First-principles data

orthorhombic CoHfPtSi2 (Cmme, orthorhombic), lattice parameters set to HfCoNiSi2 values
functional: DFT (PBEsol)
near-Fermi-level density of states (DOS, window half-width ≈ 0.2 eV): 0.442 states/eV per atom

K2TeBrF6 (Fm-3m), at 3 GPa
functional: r2SCAN meta-GGA
near-Fermi-level density of states (DOS, window half-width ≈ 0.2 eV): 0.326 states/eV per atom

Cu5Ni (P-6m2)
functional: DFT (PBEsol)
near-Fermi-level density of states (DOS, window half-width ≈ 0.2 eV): 0.452 states/eV per atom
Drude plasma energy ħω_p averaged over directions: 6.847 eV
in-plane Drude plasma frequency: 7.296 eV
bare c-axis plasma frequency ωp,c: 5.847 eV
directionally averaged resistivity–mean free path product: 7.292 10⁻¹⁶ Ω m²
resistivity–mean free path product in the basal plane: 6.210 10⁻¹⁶ Ω m²

hexagonal RhRu3 (P-6m2, hexagonal)
functional: DFT (PBE)
near-Fermi-level density of states (DOS, window half-width ≈ 0.2 eV): 0.887 states/eV per atom
mean Fermi velocity ⟨vF⟩: 5.184 10⁵ m/s

tetragonal CuPb2Zr (P4/nmm, tetragonal), lattice parameters set to ZrCuSn2 values
functional: r2SCAN meta-GGA
near-Fermi-level density of states (DOS, window half-width ≈ 0.2 eV): 0.459 states/eV per atom

tetragonal Hg2N2Zn (I4/mmm, tetragonal)
functional: DFT (PBEsol)
near-Fermi-level density of states (DOS, window half-width ≈ 0.2 eV): 0.252 states/eV per atom

rhombohedral Ge2HfSi (R3m, rhombohedral)
functional: DFT (PBE)
remark: doubtful
near-Fermi-level density of states (DOS, window half-width ≈ 0.2 eV): 0.235 states/eV per atom

cubic CaSi2 (calcium disilicide) (Fm-3m, cubic)
functional: TPSS
near-Fermi-level density of states (DOS, window half-width ≈ 0.2 eV): 0.403 states/eV per atom
mean Fermi velocity ⟨vF⟩: 5.709 10⁵ m/s

bcc indium
functional: r2SCAN+rVV10
near-Fermi-level density of states (DOS, window half-width ≈ 0.2 eV): 0.449 states/eV per atom
mean Fermi velocity ⟨vF⟩: 15.79 10⁵ m/s

tetragonal CoFe6Pt (P4/mmm, tetragonal), -3.6% axial strain along [110] at fixed cross-section
functional: DFT (PBE)
near-Fermi-level density of states (DOS, window half-width ≈ 0.2 eV): 0.631 states/eV per atom
spin polarization ratio near the Fermi energy: -42.16 %
largest atomic spin magnetic moment: 2.705 μB
strain energy Es: 14.06 meV per atom
uniaxial stress (tension positive): -10.35 GPa

tetragonal BrPSc2 (P4/mmm, tetragonal), external pressure of 8 GPa
functional: DFT (PBE)
near-Fermi-level density of states (DOS, window half-width ≈ 0.2 eV): 1.136 states/eV per atom
mean Fermi velocity ⟨vF⟩: 2.793 10⁵ m/s

TaNbRu5Co (Pmm2)
functional: DFT (PBE)
near-Fermi-level density of states (DOS, window half-width ≈ 0.2 eV): 1.153 states/eV per atom
spin polarization ratio near the Fermi energy: -7.01 %
largest atomic spin magnetic moment: 0.309 μB